Computed values

Calculations on KTlIn2Cl4 (space group P2/m) with SevenNet-0 (machine-learned potential) yield a K_0 of 21 GPa.
Calculations on W2VSi2 (space group P4/mbm, #127) with SevenNet-0 (machine-learned potential) yield a K_0 of 184 GPa.
With rVV10, we obtain for AlPSnS (space group P3m1, #156) a K_0 of 34 GPa.
Calculations on NbW2CN2 (space group Cm, #8) with SevenNet-0 (machine-learned potential) yield a K_0 of 331 GPa.
With PET-OMat-S (machine-learned potential), we obtain for TiNbGeC (space group P-6m2) a K_0 of 173 GPa.
Calculations on Ca2CoO3 (space group Immm, #71) with CHGNet 0.3.0 (machine-learned potential) yield a K_0 of 82 GPa.
Calculations on Be2TeO (space group Cm, #8) with r2SCAN meta-GGA yield a K_0 of 54 GPa.
With PET-OMat-S (machine-learned potential), we obtain for Ni5CuAl4 (space group P4/mmm, #123) a K_0 of 161 GPa.
With GGA-PBEsol, we obtain for BeMg4Se5 (space group I-4, #82) a K_0 of 53 GPa.
With PET-OMat-S (machine-learned potential), we obtain for Ir2Ag5 (space group C2/m, #12) a K_0 of 102 GPa.
With HSE03, we obtain for ZrPtNi4 (space group F-43m, #216) a K_0 of 214 GPa.
Calculations on Sr2Cd2SiGe (space group P4mm, #99) with PET-MAD-S 1.6 (machine-learned potential) yield a K_0 of 48 GPa.
With PET-MAD-S 1.6 (machine-learned potential), we obtain for CdGaAsS (space group R3m, #160) a K_0 of 61 GPa.
With PET-OMAD-S (machine-learned potential), we obtain for ScAg2Sb (space group P4/mmm, #123) a K_0 of 84 GPa.
Calculations on Cu2ZnGeSeS2Te (space group Cm, #8) with PET-MAD-S 1.6 (machine-learned potential) yield a K_0 of 66 GPa.
Calculations on Nb2HfC3 (space group Immm, #71) with PET-MAD-S 1.6 (machine-learned potential) yield a K_0 of 267 GPa.
Calculations on V7Cr (space group P-4m2) with SevenNet-0 (machine-learned potential) yield a K_0 of 198 GPa.
With r2SCAN meta-GGA, we obtain for YScAl4 (space group F-43m) a K_0 of 89 GPa.
Calculations on TiPtHg (space group P4/nmm) with GGA-PBEsol yield a K_0 of 129 GPa.
With GGA-PBEsol, we obtain for ordered Hg0.8Cd0.2Te (space group I-4m2, #119) a K_0 of 42 GPa.
Calculations on In2SiGeO6 (space group P31m, #157) with DFT-LDA yield a K_0 of 121 GPa.
Calculations on MgTiTeO6 (space group P312, #149) with r2SCAN meta-GGA yield a K_0 of 130 GPa.
Calculations on Fr3LuF6 (space group I4/m) with PET-MAD-S 1.6+D3(BJ) (machine-learned potential) yield a K_0 of 32 GPa.
With DFT-LDA, we obtain for MgScYAl (space group F-43m, #216) a K_0 of 67 GPa.
With HSE06 hybrid DFT, we obtain for GaAl3AsBi3 (space group P3m1, #156) a K_0 of 49 GPa.
With DFT-LDA, we obtain for Ba3Se2Te (space group P-3m1, #164) a K_0 of 41 GPa.
With GGA-PBEsol, we obtain for In3Ga2P2As3 (space group C2) a K_0 of 65 GPa.
With PET-OMat-S+D3(BJ) (machine-learned potential), we obtain for Sb4Se3 (space group Pnma, #62) (remark: doubtful: it relaxed to a cell whose proportions differ from the given one's by over 8%) a K_0 of 22 GPa.
With PET-MAD-S 1.6+D3(BJ) (machine-learned potential), we obtain for Al2S2Se (space group C2/m, #12) a K_0 of 37 GPa.
Calculations on La2PtCuGe2 (space group P-6m2) with GGA-PBEsol yield a K_0 of 93 GPa.
With rVV10, we obtain for InGa3TeSe2S (space group Cm, #8) a K_0 of 28 GPa.
With GGA-PBEsol, we obtain for Li2InAlSeS3 (space group P1, #1) a K_0 of 41 GPa.